DFT results

With DFT-PBE, we obtain for monoclinic iridium palladium zinc boride (Ir2PdZnB2) (Cc) a mean atomic volume of 13 A^3/atom.
Calculations on monoclinic Si4Ge3C (Pm) with DFT-PBE yield a mean atomic volume of 19 A^3/atom.
With rSCAN, we obtain for TiSiO4 (Pmc21) a mean atomic volume of 18 A^3/atom.
Calculations on triclinic Sr3CaPd4In2 intermetallic (P1) with SevenNet-0 (machine-learned potential) yield a mean atomic volume of 26 A^3/atom.